Calculated properties

## La₂GeTe (R3̄m)
r2SCAN+rVV10 results
E_form: -1.49 eV atom⁻¹

## CaLaIrGe₂ (C2/m)
r2SCAN meta-GGA results
E_form: -0.84 eV atom⁻¹

## Sr₃Ca₇Pd₄ (C2/m)
r2SCAN meta-GGA results
E_form: -0.38 eV atom⁻¹

## HoPtAl (Pnma)
r2SCAN meta-GGA results
E_form: -1.27 eV atom⁻¹

## Zr₃PdAl₃Si₂ (P6̄2m)
r2SCAN meta-GGA results
E_form: -0.77 eV atom⁻¹

## La₃Ir₃Ga (Cmcm)
r2SCAN meta-GGA results
E_form: -0.80 eV atom⁻¹

## K₃CuZn₂F₉ (C2/m)
r2SCAN meta-GGA results
E_form: -2.67 eV atom⁻¹

## BaMg4Pd (Pmma)
r2SCAN meta-GGA results
E_form: -0.31 eV atom⁻¹